Formula & Symmetry & Case & Theory & Result \\
\hline
orthorhombic GeRuSe & Pmn2$_{1}$, #31 & temperature: 300 & self-consistent phonons (a learned potential corrected by r2SCAN+rVV10, on DFT's structure as the potential relaxed it when warm) & lowest static mode wavenumber in the superlattice at 300 K from SCPH using an r2SCAN-corrected machine-learned force field 51 cm-1; lowest static phonon frequency among unit-cell-doubling modes at 300 K from SCPH using an r²SCAN-corrected interatomic potential 77 cm-1; lowest static optical phonon frequency at Γ (SCPH, r²SCAN-corrected potential, 300 K) 102 cm-1; degree of anharmonicity at 300 K (SCPH, machine-learned potential corrected to r2SCAN+rVV10) 0.15; volume at 300 K from SCPH with an r2SCAN-corrected machine-learned potential 17.28 A^3/atom; vibrational free energy at 300 K from SCPH with an r2SCAN-corrected potential -4.7 meV atom⁻¹ \\
orthorhombic ScBeB$_{2}$ & Cmcm, #63 & temperature: 300 & self-consistent phonons (a learned potential corrected by r2SCAN, on DFT's structure as the potential relaxed it when warm) & lowest static mode wavenumber in the superlattice at 300 K from SCPH using an r2SCAN-corrected machine-learned force field 150 cm-1; lowest static phonon frequency among unit-cell-doubling modes at 300 K from SCPH using an r²SCAN-corrected interatomic potential 150 cm-1; lowest static optical phonon frequency at Γ (SCPH, r²SCAN-corrected potential, 300 K) 251 cm-1; anharmonicity measure σ including zero-point motion at 300 K from SCPH with an r2SCAN-corrected potential 0.19; volume at 300 K from SCPH with an r2SCAN-corrected machine-learned potential 9.61 A^3/atom; vibrational free energy at 300 K from SCPH with an r2SCAN-corrected potential 78.8 meV atom⁻¹ \\